DFT results

r2SCAN+SOC run on AuPt₂Sr₆ in P3̄1m, #162, (112̄0) face, film 14.8 angstroms in thickness finished: calculated band gap = 0.0 eV
GAM run on Ti₃Sc in Pmmn, #59, (001) face, film 20.9 angstroms in thickness finished: work function = 3.3 eV
r2SCAN run on Cu4MnTe2Se2 in C2 finished: density = 6.250 g/cm³, mean distance to the nearest neighbour = 2.455 Å, lattice constant a = 12.85 Å, lattice constant b = 5.742 Å, lattice constant c = 5.742 Å, β of the conventional cell = 115.1 °
HSE06 run on SnNaF₂Cl in P2₁/m, #11, (110) face, film 10.0 angstroms in thickness (remark: doubtful: it includes the strain energy of another functional's geometry) finished: surface energy = 0.2 J/m²
r2SCAN run on SrHOI in Pnma, (010) surface, 10.5 Å film finished: ionization potential = 5.4 eV
PBEsol run on TlO₄Br in Pnma, #62 finished: volume = 18 Å³ per atom
HSE03 run on NbTi₄N₄ in I4/m, #87, (100) face, film 6.7 angstroms in thickness (remark: doubtful: it includes the strain energy of another functional's geometry) finished: surface energy = 2.4 J/m²
MS1 run on BaSi4O9 in P-6c2, Re substituting for Si (4-fold site), 1 in 8 finished: net spin moment of the cell = 0.999 μB, largest spin moment on one atom = 0.840 μB
r2SCAN+SOC run on LuNaSe₂ in R3̄m, #166, (112̄0) face, film 6.0 angstroms in thickness finished: surface energy = 0.9 J/m²
PBEsol run on CaSb₂F₁₂, neutral fluorine vacancy defect (site 1 of 6) in a sheet, calculated in a cell of 30 atoms finished: height between the outermost atoms = 7.587 Å, mean outward shift of the defect site's first shell of neighbours = -0.066 Å, largest shift of a host atom = 0.402 Å
PET-MAD-S 1.6+D3(BJ) (machine-learned potential) run on CdI2-type HfSe₂ finished: volume = 25 Å³ per atom
HSE06 run on SnCoSc₂O₆ in R3, #146, sulfur atom occupying an oxygen lattice site (site 1 of 2), substituted fraction x = 1/24 (remark: doubtful: the cell isn't fully relaxed) finished: calculated widest gap near the Fermi level = 3.971 eV, calculated gap between filled and empty levels = 3.971 eV, net spin moment of the cell = 12 μB, largest spin moment on one atom = 2.698 μB
r2SCAN+SOC run on InPd₃ in Pm3̄m, #221, antimony atom occupying a palladium lattice site, substituted fraction x = 1/24 finished: density of states within about 0.4 eV of the Fermi level = 0.415 states/eV per atom
r2SCAN run on Al₅AgNi₄ in P4/mmm, #123, (110) face, film 8.1 angstroms in thickness finished: work function = 4.7 eV
LDA run on BaSi2 in P4332, Lu substituting for Ba, 1 in 8 finished: calculated gap between filled and empty levels = 0.000 eV
r2SCAN run on Gd₂Si₂O₇ in C2/m, #12, indium atom occupying a silicon lattice site, substituted fraction x = 1/6 finished: substitution energy = 7.6 eV
HSE06 run on CuAg₆Au₅ in Immm, #71, (001) face, film 12.0 angstroms in thickness finished: calculated band gap = 0.0 eV
revM06 run on In6ReO12 in R-3 finished: calculated gap between filled and empty levels = 3.285 eV, largest spin moment on one atom = 0.895 μB
PBEsol run on Sn₃Rh₂ in P6₃/mmc, #194 finished: calculated band gap = 0.0 eV
PBEsol run on MgZrRhZn in F-43m, neutral Zr-on-Zn antisite, 32-atom cell finished: density of states within about 0.4 eV of the Fermi level = 0.637 states/eV per atom
AM05 run on MoW₇Nb₂Ta₂ in P3m1, #156 finished: density of states within about 0.4 eV of the Fermi level = 0.486 states/eV per atom
PBEsol+DMFT run on VSi2 in P3212, Zr substituting for V, 1 in 9 finished: largest lasting moment of a d shell in the paramagnet = 0.212 μB, largest instantaneous moment of a d shell = 1.841 μB
r2SCAN run on Ni₃NbTi₄Ge₄ in Pm, #6, neutral nickel-on-titanium antisite (next to 5 Ge), 24-atom supercell, referenced to the pure elements finished: defect formation energy = 1.8 eV
r2SCAN run on BiGd₂O₂ in I4/mmm, #139, (100) face, film 5.8 angstroms in thickness finished: surface energy = 1.0 J/m²